We ran LAK on r2SCAN geometries on an O atom (of a hydroxyl; neighbours Zn at 1.99 Å (which has 4 O), Zn at 2.01 Å (4 O), Zn at 2.03 Å (5 O); H at 0.985 Å; 0.99 Å from the defect) at interstitial H (charge +1; as a hydroxyl; nearest metals Zn at 2.4 Å, Zn at 2.4 Å, Zn at 2.4 Å, Ga at 2.6 Å and Zn at 2.8 Å) in amorphous GaZnO_x (Ga/Zn = 1/2) (remark: such values missed their lab check; a learned potential made the glass; includes a lasting rearrangement of the glass) and found that its ¹⁷O NMR quadrupolar coupling parameter C_Q is -5.53 MHz and its ηQ is 0.25.

We ran LAK on r2SCAN geometries on an O atom (bonded to 1 Ga and 2 Zn; 3.61 Å from the defect) at an O vacancy holding one H (charge -1; as H on metal; the missing O was bonded to 4 In; nearest metals In at 1.7 Å, In at 1.8 Å, In at 2.2 Å, In at 2.4 Å and Zn at 3.2 Å) in amorphous multicomponent oxide with In, Ga and Zn cations in a mole ratio of 5:1:3 (remark: such values missed their lab check; a learned potential made the glass; it may ionize in a larger cell; metals trap two of the electrons, and in HSE06 such forms are almost never as stable as charge +1) and found that its ¹⁷O NMR quadrupolar coupling parameter C_Q is 4.93 MHz.

When an O atom (bonded to 1 In and 2 Ga at 1.86 to 2.11 Å) in amorphous multicomponent oxide with In, Ga and Zn cations in a mole ratio of 2:3:1 (undefected host, quenched structure no. 7) is calculated with HSE06 on r2SCAN geometries (remark: such values missed their lab check; a learned potential made the glass), the ¹⁷O NMR quadrupolar coupling parameter C_Q is 4.23 MHz.

We ran r²SCAN on an O atom (neighbours Ga at 1.93 Å (which has 4 O), Zn at 2.01 Å (4 O), Zn at 2.08 Å (4 O), In at 2.18 Å (5 O); 2.56 Å from the defect) at an O vacancy holding two H (charge 0; as two H on metals; the missing O was bonded to 3 In and 1 Ga; nearest metals Ga at 1.9 Å, In at 2.3 Å, In at 2.4 Å, In at 2.8 Å and Zn at 3.3 Å) in InGaZnO4 (amorphous, low density, 5.53 g/cm³) (remark: such values missed their lab check; a learned potential made the glass; includes a lasting rearrangement of the glass; the sign means little, as η is near 1) and found that its ¹⁷O NMR quadrupolar coupling parameter C_Q is -2.35 MHz and its ηQ is 0.94.

When an O atom (bonded to 1 Ga and 3 Zn at 1.81 to 2.46 Å) in amorphous Ga-Zn oxide (Ga:Zn = 2:1) (defect-free, quenched sample 7) is calculated with r²SCAN (remark: such values missed their lab check; a learned potential made the glass), the ¹⁷O NMR quadrupolar coupling parameter C_Q is 3.76 MHz and the ηQ is 0.27.

When an O atom (bonded to 4 Zn; 3.28 Å from the defect) at interstitial H (charge -1; as a hydroxyl; nearest metals Zn at 2.2 Å, Zn at 2.4 Å, Zn at 2.4 Å, Zn at 2.4 Å and Zn at 2.8 Å) in amorphous Ga-Zn oxide (Ga:Zn = 1:5) is calculated with r²SCAN (remark: such values missed their lab check; a learned potential made the glass; it may ionize in a larger cell; metals trap two of the electrons, and in HSE06 such forms are almost never as stable as charge +1; includes a lasting rearrangement of the glass), the ¹⁷O NMR quadrupolar coupling parameter C_Q is -2.34 MHz and the ηQ is 0.32.

We ran HSE06 on r2SCAN geometries on an O atom (bonded to 4 In; 3.02 Å from the defect) at an O vacancy (charge 0; the missing O was bonded to 3 In and 1 Ga; nearest metals In at 2.0 Å, In at 2.1 Å, In at 2.1 Å, Ga at 2.3 Å and Ga at 4.0 Å) in amorphous InGaO_x (In/Ga = 2/1) (remark: such values missed their lab check; a learned potential made the glass; it may ionize in a larger cell) and found that its ¹⁷O NMR quadrupolar coupling parameter C_Q is -1.26 MHz.

When an O atom (bonded to 1 In and 2 Ga; 1.80 Å from the defect) at interstitial H (charge +1; as a hydroxyl; nearest metals Ga at 2.6 Å, Ga at 2.6 Å, Ga at 2.7 Å, Ga at 3.1 Å and In at 3.3 Å) in amorphous In-Ga oxide (In:Ga = 1:2) is calculated with LAK on r2SCAN geometries (remark: such values missed their lab check; a learned potential made the glass; includes a lasting rearrangement of the glass), the ¹⁷O NMR quadrupolar coupling parameter C_Q is -3.79 MHz.

We ran HSE06 on r2SCAN geometries on an O atom (bonded to 4 Zn; 2.40 Å from the defect) at interstitial H (charge -1; as H on metal; nearest metals Zn at 1.6 Å, In at 1.9 Å, Zn at 2.4 Å, Zn at 2.5 Å and Ga at 2.9 Å) in amorphous multicomponent oxide with In, Ga and Zn cations in a mole ratio of 2:1:3 (remark: such values missed their lab check; a learned potential made the glass; usually not the lowest form at this charge) and found that its ¹⁷O NMR quadrupolar coupling parameter C_Q is -3.20 MHz.

We ran HSE06 on r2SCAN geometries on an O atom (bonded to 2 In, 1 Ga and 1 Zn at 1.87 to 2.23 Å) in amorphous multicomponent oxide with In, Ga and Zn cations in a mole ratio of 3:2:1 (undefected host, quenched structure no. 5) (remark: such values missed their lab check; a learned potential made the glass) and found that its ¹⁷O NMR quadrupolar coupling parameter C_Q is -2.94 MHz.

When an O atom (bonded to 3 In; to 4 In without the defect; 3.63 Å from the defect) at interstitial H (charge -1; as a hydroxyl; nearest metals Ga at 2.6 Å, Ga at 2.7 Å, In at 2.7 Å, In at 2.8 Å and In at 3.2 Å) in amorphous In-Ga-Zn oxide (In:Ga:Zn = 3:1:1) is calculated with HSE06 on r2SCAN geometries (remark: such values missed their lab check; a learned potential made the glass; metals trap two of the electrons, and in HSE06 such forms are almost never as stable as charge +1), the ¹⁷O NMR quadrupolar coupling parameter C_Q is 3.67 MHz.

When an O atom (bonded to 2 Ga and 1 Zn at 1.84 to 1.92 Å) in amorphous GaZnO_x (Ga/Zn = 1/1) (undefected host, quenched structure no. 8) is calculated with r²SCAN (remark: such values missed their lab check; a learned potential made the glass), the ¹⁷O NMR quadrupolar coupling parameter C_Q is 5.74 MHz and the ηQ is 0.71.

We ran r²SCAN on an O atom (bonded to 3 In and 1 Zn; 3.24 Å from the defect) at an O vacancy holding two H (charge +2; as one H on metal and a hydroxyl; the missing O was bonded to 4 In; nearest metals In at 2.1 Å, In at 2.3 Å, In at 2.3 Å, In at 2.7 Å and Zn at 3.7 Å) in amorphous In-Zn oxide (In:Zn = 2:1) (remark: such values missed their lab check; a learned potential made the glass) and found that its ¹⁷O NMR quadrupolar coupling parameter C_Q is -1.97 MHz and its ηQ is 0.89.

We ran r²SCAN on an O atom (bonded to 3 Ga at 1.80 to 1.93 Å) in amorphous GaZnO_x (Ga/Zn = 5/1) (undefected host, quenched structure no. 7) (remark: such values missed their lab check; a learned potential made the glass) and found that its ¹⁷O NMR quadrupolar coupling parameter C_Q is 5.59 MHz and its ηQ is 0.34.

We ran r²SCAN on an O atom (bonded to 1 In and 2 Ga; 2.58 Å from the defect) at an O vacancy holding two H (charge +2; as one H on metal and a hydroxyl; the missing O was bonded to 3 Ga; nearest metals Ga at 1.9 Å, Ga at 2.0 Å, Ga at 2.4 Å, In at 3.3 Å and Ga at 3.3 Å) in amorphous InGaO_x (In/Ga = 1/1) (remark: such values missed their lab check; a learned potential made the glass) and found that its ¹⁷O NMR quadrupolar coupling parameter C_Q is 5.91 MHz and its ηQ is 0.41.

We ran r²SCAN on an O atom (bonded to 2 In and 1 Ga at 1.85 to 2.27 Å) in amorphous InGaO_x (In/Ga = 1/5) (undefected host, quenched structure no. 3) (remark: such values missed their lab check; a learned potential made the glass) and found that its ¹⁷O NMR quadrupolar coupling parameter C_Q is 4.83 MHz and its ηQ is 0.89.

We ran HSE06 on r2SCAN geometries on an O atom (bonded to 1 In, 1 Ga and 1 Zn; 3.01 Å from the defect) at an O vacancy holding one H (charge -1; as H on metal; the missing O was bonded to 3 Ga and 1 Zn; nearest metals Ga at 1.5 Å, Ga at 1.8 Å, Zn at 2.2 Å, Ga at 2.4 Å and Zn at 3.4 Å) in amorphous In-Ga-Zn oxide (In:Ga:Zn = 1:4:1) (remark: such values missed their lab check; a learned potential made the glass; it may ionize in a larger cell; metals trap two of the electrons, and in HSE06 such forms are almost never as stable as charge +1) and found that its ¹⁷O NMR quadrupolar coupling parameter C_Q is 5.44 MHz.

When an O atom (bonded to 2 In and 1 Zn; to 3 In and 1 Zn without the defect; 3.96 Å from the defect) at an O vacancy (charge +2; the missing O was bonded to 2 In and 1 Zn; nearest metals Zn at 2.3 Å, In at 2.5 Å, In at 2.9 Å, Zn at 3.2 Å and In at 3.2 Å) in amorphous InZnO_x (In/Zn = 5/1) is calculated with HSE06 on r2SCAN geometries (remark: such values missed their lab check; a learned potential made the glass), the ¹⁷O NMR quadrupolar coupling parameter C_Q is -4.19 MHz.

We ran HSE06 on r2SCAN geometries on an O atom (bonded to 2 Ga and 1 Zn; to 2 Ga and 2 Zn without the defect; 2.41 Å from the defect) at an O vacancy holding one H (charge -1; as H on metal; the missing O was bonded to 1 Ga and 3 Zn; nearest metals Zn at 1.9 Å, Zn at 2.0 Å, Ga at 2.1 Å, Zn at 2.7 Å and Ga at 2.8 Å) in amorphous multicomponent oxide with In, Ga and Zn cations in a mole ratio of 1:3:6 (remark: such values missed their lab check; a learned potential made the glass; metals trap two of the electrons, and in HSE06 such forms are almost never as stable as charge +1) and found that its ¹⁷O NMR quadrupolar coupling parameter C_Q is -3.74 MHz.

When an O atom (bonded to 2 In and 1 Ga; 2.76 Å from the defect) at an O vacancy (charge +2; the missing O was bonded to 2 Ga and 1 Zn; nearest metals Ga at 1.8 Å, Zn at 1.9 Å, Ga at 2.7 Å, Ga at 2.7 Å and Ga at 3.4 Å) in amorphous In-Ga-Zn oxide (In:Ga:Zn = 2:1:1) is calculated with HSE06 on r2SCAN geometries (remark: such values missed their lab check; a learned potential made the glass), the ¹⁷O NMR quadrupolar coupling parameter C_Q is 5.98 MHz.

When an O atom (bonded to 3 Ga; 3.90 Å from the defect) at an O vacancy (charge +2; the missing O was bonded to 3 Ga; nearest metals Ga at 1.6 Å, Ga at 2.0 Å, Ga at 2.1 Å, Ga at 3.6 Å and Ga at 3.6 Å) in amorphous Ga2O3 is calculated with LAK on r2SCAN geometries (remark: such values missed their lab check; a learned potential made the glass; includes a lasting rearrangement of the glass), the ¹⁷O NMR quadrupolar coupling parameter C_Q is 2.67 MHz.

We ran HSE06 on r2SCAN geometries on an O atom (bonded to 1 In and 3 Zn; 2.51 Å from the defect) at an O vacancy with one H 2.1 Å away (charge -1; as H on metal; the missing O was bonded to 2 In and 2 Zn; the metals nearest to the vacant site are Zn at 1.7 Å, In at 2.0 Å, Zn at 2.3 Å, In at 2.6 Å and Zn at 2.6 Å) in amorphous InZnO_x (In/Zn = 1/3) (remark: such values missed their lab check; a learned potential made the glass; it may ionize in a larger cell; metals trap two of the electrons, and in HSE06 such forms are almost never as stable as charge +1; the sign means little, as η is near 1) and found that its ¹⁷O NMR quadrupolar coupling parameter C_Q is -2.99 MHz.

We ran HSE06 on r2SCAN geometries on an O atom (bonded to 2 In and 2 Zn; 3.71 Å from the defect) at interstitial H (charge +1; as a hydroxyl; nearest metals In at 2.4 Å, Zn at 2.4 Å, In at 2.7 Å, Zn at 2.7 Å and In at 2.7 Å) in amorphous InZnO_x (In/Zn = 1/1) (remark: such values missed their lab check; a learned potential made the glass) and found that its ¹⁷O NMR quadrupolar coupling parameter C_Q is -3.79 MHz.

We ran r²SCAN on an O atom (bonded to 1 In and 2 Ga; 3.38 Å from the defect) at an O vacancy with one H 3.3 Å away (charge -1; as H on metal; the missing O was bonded to 2 Ga and 1 Zn; the metals nearest to the vacant site are In at 1.5 Å, Ga at 1.8 Å, Zn at 2.1 Å, In at 3.2 Å and Ga at 3.3 Å) in amorphous In-Ga-Zn oxide (In:Ga:Zn = 1:2:1) (remark: such values missed their lab check; a learned potential made the glass; metals trap two of the electrons, and in HSE06 such forms are almost never as stable as charge +1) and found that its ¹⁷O NMR quadrupolar coupling parameter C_Q is 5.22 MHz and its ηQ is 0.65.

We ran HSE06 on r2SCAN geometries on an O atom (bonded to 4 Zn; 3.15 Å from the defect) at an O vacancy with one H 2.7 Å away (charge -1; as H on metal; the missing O was bonded to 1 In, 1 Ga and 1 Zn; the metals nearest to the vacant site are Ga at 1.6 Å, Zn at 1.7 Å, In at 2.3 Å, Zn at 3.2 Å and Zn at 3.7 Å) in amorphous multicomponent oxide with In, Ga and Zn cations in a mole ratio of 5:1:6 (remark: such values missed their lab check; a learned potential made the glass; it may ionize in a larger cell; metals trap two of the electrons, and in HSE06 such forms are almost never as stable as charge +1) and found that its ¹⁷O NMR quadrupolar coupling parameter C_Q is -2.79 MHz.

We ran HSE06 on r2SCAN geometries on an O atom (bonded to 1 In, 1 Ga and 1 Zn; 3.57 Å from the defect) at interstitial H (charge +1; as a hydroxyl; nearest metals In at 2.7 Å, In at 2.8 Å, Zn at 2.9 Å, Zn at 2.9 Å and Ga at 3.1 Å) in amorphous multicomponent oxide with In, Ga and Zn cations in a mole ratio of 1:1:2 (remark: such values missed their lab check; a learned potential made the glass) and found that its ¹⁷O NMR quadrupolar coupling parameter C_Q is 3.98 MHz.

We ran r²SCAN on an O atom (bonded to 1 In and 3 Zn; 3.59 Å from the defect) at an O vacancy holding one H (charge +1; as H on metal; the missing O was bonded to 4 Zn; nearest metals Zn at 1.9 Å, Zn at 2.0 Å, Zn at 2.1 Å, Zn at 3.1 Å and Zn at 3.1 Å) in amorphous InZnO_x (In/Zn = 1/5) (remark: such values missed their lab check; a learned potential made the glass; the sign means little, as η is near 1) and found that its ¹⁷O NMR quadrupolar coupling parameter C_Q is -2.01 MHz and its ηQ is 0.93.

When an O atom (bonded to 1 In and 3 Zn; 4.00 Å from the defect) at an O vacancy holding two H (charge 0; as two H on metals; the missing O was bonded to 1 In and 3 Zn; nearest metals Zn at 1.9 Å, Zn at 2.0 Å, In at 2.1 Å, Zn at 2.7 Å and Zn at 2.9 Å) in amorphous In-Zn oxide (In:Zn = 1:2) is calculated with HSE06 on r2SCAN geometries (remark: such values missed their lab check; a learned potential made the glass), the ¹⁷O NMR quadrupolar coupling parameter C_Q is -4.49 MHz.